Calculations on α-LiH2N (I-4, no. 82) (+2.25% shear strain between [001] and [110]) with PBE0@PBE yield a computed VBM–CBM gap of 5.58 eV.
With HSEsol, we obtain for tetragonal In2GaAs3 (I-4m2, no. 119) (-1.2% biaxial strain in the (001) plane) a computed VBM–CBM gap of 0.55 eV.